{"compound": "amorphous InGaZnO4", "system": "24 Ga atoms, defect-free, quenched sample 6", "method": "r²SCAN", "remark": "not checked against measurements; a learned potential made the glass", "standard deviation over atoms of the initial-state Ga 1s shift [eV]": 0.20, "lowest initial-state Ga 1s binding-energy shift (relative to their mean) [eV]": -0.54, "highest initial-state Ga 1s binding-energy shift (relative to their mean) [eV]": 0.32}